{"formula": "rhombohedral Bi2Se3", "sg": "R-3m", "case": "I on Se's site, on the 6c site with 3 Bi neighbours at a mean 2.85 Å", "xc": "r2SCAN+rVV10 with HSE06 band edges + a hydrogenic model with r2SCAN's band mass", "remark": "spin-orbit coupling matters here, and is left out; this method missed its lab check", "transition level above valence band (+1/0) [eV]": 0.81, "transition level below conduction band (+1/0) [eV]": 0.00}